orthorhombic BaBiS2F (space group Pmn21) was studied in r2SCAN+rVV10, where its formation energy equals -2.01 eV per atom.

Within DFT (r2SCAN), orthorhombic Al2B5 (space group Cmcm) is found to have a formation energy of -0.04 eV per atom.

Within SCAN, orthorhombic BaCaSi (space group Pnma) is found to have a formation energy of -0.50 eV per atom.

rhombohedral Sr3MgIrO6 (space group R-3c) was studied in DFT (r2SCAN), where its formation energy equals -2.50 eV per atom.

rhombohedral MgGa2GeO6 (space group R3) was studied in DFT (r2SCAN), where its formation energy equals -2.17 eV per atom.

Within r2SCAN+U, tetragonal V3BrF7 (space group P42/mmc) is found to have a formation energy of -2.81 eV per atom.

Within DFT (r2SCAN), tetragonal Ca10Ni29H34 (space group P4/mmm) is found to have a formation energy of -0.33 eV per atom.

trigonal Y3WN5 (space group P3121) was studied in DFT (r2SCAN), where its formation energy equals -1.45 eV per atom.

Within r2SCAN+rVV10, Cu3SnO5 (space group P21/c) is found to have a formation energy of -1.14 eV per atom.

orthorhombic Zn3MoO6 (space group Pnma) was studied in DFT (r2SCAN), where its formation energy equals -1.80 eV per atom.

Within DFT (r2SCAN), monoclinic SrZnSb3 (space group P21/m) (no spin) is found to have a formation energy of -0.48 eV per atom.

hexagonal Ti2AlN (space group P63/mmc) was studied in hybrid DFT (HSE06), where its formation energy equals -1.25 eV per atom.

V3Mn4Ga (space group Im-3m) was studied in DFT (r2SCAN), where its formation energy equals -0.27 eV per atom.

Within r2SCAN+U, trigonal Mn2IrO6 (space group P-31m) is found to have a formation energy of -1.53 eV per atom.

Within hybrid DFT (HSE06), tetragonal BaSr2Tc2O7 (space group I4/mmm) is found to have a formation energy of -2.38 eV per atom.

Within DFT (r2SCAN), orthorhombic Ti2Zn3Si (space group Pmma) is found to have a formation energy of -0.33 eV per atom.

Within r2SCAN+rVV10, triclinic In4As2S3 (space group P1) is found to have a formation energy of -0.53 eV per atom.

Within DFT (r2SCAN), tetragonal Li3Y2InF12 (space group I41/a) is found to have a formation energy of -3.69 eV per atom.

Within r2SCAN+rVV10, monoclinic Sc2SbTe5 (space group P2/m) is found to have a formation energy of -0.86 eV per atom.

Within r2SCAN+U, hexagonal Cu5FeSc4Ga2O13 (space group P-6m2) is found to have a formation energy of -2.32 eV per atom.

monoclinic Bi2PdHfSe6 (space group P21/c) was studied in r2SCAN+rVV10, where its formation energy equals -0.68 eV per atom.

Within r2SCAN+rVV10, tetragonal SnGeO4 (space group P-421m) is found to have a formation energy of -1.89 eV per atom.

orthorhombic LaNbSn2 (space group Cmcm) was studied in DFT (r2SCAN), where its formation energy equals -0.54 eV per atom.

Within DFT (r2SCAN), Mo5N4 (space group P21/c) (no spin) is found to have a formation energy of -0.47 eV per atom.